First-principles data

| Compound | Symmetry | System | Theory | Remark | Result |
|---|---|---|---|---|---|
| rutile-type TiO2 with 1 Si substituted for Ti per 8 formula units | - | film orientation: (110), biaxial strain: 0%, SG: C2/m | PBEsol | not checked against measurements; for one orientation of the dopants | minimum Γ-point optical phonon wavenumber (24-atom cell, without LO/TO splitting) 72 cm^-1; highest Γ-point optical phonon frequency (24-atom cell, without LO-TO splitting) 812 cm^-1 |
| an isolated pair of neutral Pd and Sn atoms | - | lowest electronic state found, relative to the separate atoms | scalar-relativistic ωB97M-V | not checked against measurements | interaction energy ΔE_int at 0.8 Å 638.0 eV; interaction energy ΔE_int at 0.9 Å 401.1 eV; interaction energy ΔE_int at 1 Å 258.5 eV; interaction energy ΔE_int at 1.1 Å 168.6 eV; interaction energy ΔE_int at 1.2 Å 109.6 eV; interaction energy ΔE_int at 1.3 Å 70.36 eV |
| single In atom on freestanding 1H-MoTe2 monolayer with an Te divacancy formed by removing the top and bottom Te atoms of one column | - | where the atom settles on the sheet | r2SCAN+rVV10 | - | Q_B(In) 0.39 e; In magnetic moment (Hirshfeld) 0.01 μB; total magnetic moment 1 μB; nearest-neighbor In–Mo distance 3.24 angstrom |
| gas-phase reaction Hf(vinyl)(OMe)3 → HfH(OMe)3 + C2H2 | - | - | r2SCAN-D4//PBE0-D3(BJ) | not checked against measurements | reaction enthalpy at 298 K 189.6 kJ mol⁻¹ |
| cleavage of NH* to H* + N* on Mo(110) predosed to a coverage of 12.5 NH/nm² | - | in-plane cell area 1.12 nm² | optB88-vdW//rev-vdW-DF2 | not checked against measurements; the layer rearranges into a higher form than its reference, and a lower one may exist | ΔE_r (each adsorbed species calculated separately) -0.15 eV |
| Cu_i in amorphous TeO2 | - | average of the lowest-energy sites of the cells | HSE06 on r2SCAN geometries | not checked against measurements; a learned potential made the glass | (+/2+) charge transition level above the VBM 1.86 eV; (-/+) charge transition level above the VBM 2.37 eV |
| alpha-quartz silica | - | defect pair of K in an interstitial position and B on the Si site, C1 geometry, q = 0 | RPBE at r2SCAN's lattice | the structure may be metastable in r2SCAN | average distance between the defect B atom and 2 neighboring O atoms 1.442 angstrom |
| AgTaO3 crystallized as a defect pyrochlore | - | at zero stress | LDA | not checked against measurements; the defect-pyrochlore cell's phonons weren't tested | E_rel (perovskite reference) 431.7 meV per formula unit |
| aqueous cleavage of the Si-O bond of Si(CH2NH2)(OH)2-OSiH3 (a cluster model of a low-k film or a silane's monolayer) by F⁻ | - | 3 additional explicit water molecules, 1 M etchant, associative mechanism | r2SCAN-D4/SMD//B3LYP-D4 | this method missed its lab check; the change with temperature is unreliable | per-bond log10 TST rate (rate in s⁻¹) for 1 M etchant at T = 80 °C 5.6 |
| HCOO(ads) on Rh(211) | - | - | rev-vdW-DF2 | - | adsorbate net charge from Bader charge analysis -0.53 e; change in work function due to adsorption of one adsorbate per 1.07 nm² -0.14 eV; wavenumber of the stiffest harmonic adsorbate mode 2951 cm^-1 |
| pseudomorphic W on Pt(111) | - | - | RPBE | the same calculation in r2SCAN+rVV10 missed its lab check on wetting | layer 1 addition energy per atom, relative to the equilibrium bulk metal (negative: wets) 0.49 eV; energy change per atom on transferring metal from its unstrained bulk to monolayer 2 0.28 eV; energy change per atom on transferring metal from its unstrained bulk to monolayer 3 0.35 eV; excess surface energy of the monolayer-covered substrate over the bare substrate, bulk-metal reference 1.13 J m-2; monolayer binding energy per adatom, relative to atoms in vacuum, for the first ML (> 0 if bound) 7.17 eV; ΔE_bury per atom (first ML beneath one substrate layer) -1.15 eV |
| amorphous In-Ga-Zn oxide (In:Ga:Zn = 3:1:1) | - | In atom (bonded to 6 O; 3.57 Å from the defect) at an O vacancy holding two H (charge 0; as two H on metals; the missing O was bonded to 2 In and 2 Zn; nearest metals Zn at 1.9 Å, In at 2.2 Å, Zn at 2.5 Å, In at 2.5 Å and Zn at 3.0 Å) | r2SCAN | not checked against measurements; a learned potential made the glass; with the core hole its sign may differ | initial-state In 1s core-level shift (CLS) from the mean In binding energy in the defect-free film 0.17 eV; initial-state contribution to the In 1s binding energy shift, referenced to the same atom with no defect present -0.04 eV |
| Sc3SnC | Pm-3m | r2SCAN structure | HSE06 + Boltzmann transport with a constant mean free path | the same calculation in r2SCAN missed its lab check | apparent Hall density at T = 295 K based on the magnitude of the average R_H 1.65 ×10²² cm⁻³; ratio of Hall mobility to mean free path (in nm) at 295 K 1.91 cm² V⁻¹ s⁻¹ |
| TiBr4 adsorbed on Si-terminated C54-TiSi2(111) precovered with 10.3 Cl per nm² | - | 1.36 nm² cell | RPBE//rev-vdW-DF2 | the same calculation in rev-vdW-DF2 missed its lab check on clean surfaces; the surface itself rearranges; the layer rearranges into a lower form than its reference; it may split as it lands; the layer has a lower arrangement that the search missed; may include a further rebuilding of the surface | chemisorption or physisorption energy (negative if bound) 0.22 eV |
| gas-phase ion-pair formation e⁻ + SiMe2(OMe) → SiMe2⁺ + OCH3⁻ + e⁻ | - | - | r2SCAN-D4//ωB97X-D3(BJ) | not checked against measurements | thermochemical threshold at 0 K 9.94 eV |
| a-InGaZnO (In:Ga:Zn = 3:1:2) | - | O atom (bonded to 2 In and 1 Zn; 2.77 Å from the defect) at an O vacancy holding one H (charge -1; as H on metal; the missing O was bonded to 3 In and 1 Zn; nearest metals Zn at 1.7 Å, In at 2.1 Å, In at 2.4 Å, In at 2.5 Å and In at 3.5 Å) | r2SCAN | not checked against measurements; a learned potential made the glass; it may ionize in a larger cell; metals trap two of the electrons, and in HSE06 such forms are almost never as stable as charge +1; without the cell's charged background, about 0.2 eV higher per unit of positive charge; with the core hole its sign may differ | initial-state O 1s core-level shift (CLS) from the mean O binding energy in the defect-free film 0.24 eV; initial-state contribution to the O 1s binding energy shift, referenced to the same atom with no defect present -0.01 eV |
| dinickel silicide (Ni2Si) | No. 62 | vacant Ni site | r2SCAN | not checked against measurements | migration volume along a 5.4 Å³; Vineyard attempt frequency along a 0.98 THz; absolute value of the saddle-point imaginary phonon frequency for diffusion along a 3.6 THz |
| amorphous Si3N4 with 4.3 NH2 and 4.3 NH per nm² | - | etch step (*N)3Si(NH2) + HF(g) + NH3(g) → (*N)3SiF + NH3(g) + NH3(g) (HF replacing NH2, with NH3 as the proton's relay), at the Si that starts bonded to N at 1.73, N at 1.73, N at 1.79 and N at 1.79 Å, whose 1.73 Å bond breaks, 1.16 nm² cell | HSE06-D3(BJ)//r2SCAN+rVV10 | one patch of a glass that a learned potential made; one site of one small amorphous model; the surface is metastable, as it has a lower form | theoretical gap between the highest occupied and lowest unoccupied levels of the thin slab before reaction, including surface states 4.34 eV; energy of the highest occupied state of the initial slab, referenced to vacuum -5.17 eV; LUMO level of the slab before the etch step (E_vac = 0) -0.83 eV |
| 5-layer stack of MoS2 in AbA BcB CaC BcB CbC stacking | - | sites labeled bottom to top, uppercase for anions and lowercase for cations | optB86b-vdW | not checked against measurements | interlayer distance between the facing atomic planes of layers 1 and 2 from the bottom 3.035 angstrom; interlayer distance between the facing atomic planes of layers 2 and 3 from the bottom 3.034 angstrom; interlayer distance between the facing atomic planes of layers 3 and 4 from the bottom 3.035 angstrom; interlayer distance between the facing atomic planes of layers 4 and 5 from the bottom 3.060 angstrom |
| gaseous InHMeCl | - | name: chlorohydrido(methyl)indium | binary-encounter-Bethe (BEB) theory on Hartree-Fock orbitals with an ωB97M-V threshold | not checked against measurements | maximum total ionisation cross section by electron impact 10.5 Å²; position of the maximum in the electron ionisation cross-section 72 eV |
| amorphous Al2O3 with 7.2 OH per nm² | - | F atom (in a molecule with no bond to the surface; bonded to S; F-S 1.57 Å) of intact adsorbed SF4, coverage 0.90 per nm² | r2SCAN on r2SCAN+rVV10 geometries | one small patch, and a learned potential made the glass; the surface is metastable, as it has a lower form; partly dissociated, with a bond stretched by over 18%; at best metastable, as a reacted form is lower | Bader effective charge of fluorine in the ground state -0.66 e |
| initially bare CoSi2(111), ending in a Si-Co-Si trilayer, after adsorbing 3.6 H per nm² | - | reaction H(g) → H(surface), 1.10 nm² cell | r2SCAN+rVV10 | not checked against measurements | integral reaction energy at this coverage, averaged from zero coverage -2.99 eV |
| beta-Ga2O3 | C2/m | Hf migration by the vacancy mechanism, path: the lowest for long-range travel along one line, on Ga's site, paired with a vacancy of Ga, charge -2 | r2SCAN | depends on the cell's size; not checked against measurements | migration barrier 2.48 eV; ΔV_m (> 0 if the migration barrier rises under compression) 1.4 Å³; slope of migration energy vs. tensile biaxial strain in the (001) plane 129 meV/%; slope of the hopping barrier versus tensile strain for uniaxial loading along [100] 106 meV/% |
| neon–tellurium neutral-atom pair in isolation | - | lowest-energy electronic solution found, vs. two non-interacting atoms | scalar-relativistic r2SCAN | not checked against measurements | interaction energy ΔE_int at 1.1 Å 55.53 eV; interaction energy ΔE_int at 1.2 Å 35.06 eV; interaction energy ΔE_int at 1.3 Å 22.52 eV; interaction energy ΔE_int at 1.4 Å 14.75 eV; interaction energy ΔE_int at 1.5 Å 9.892 eV; interaction energy ΔE_int at 1.6 Å 6.815 eV |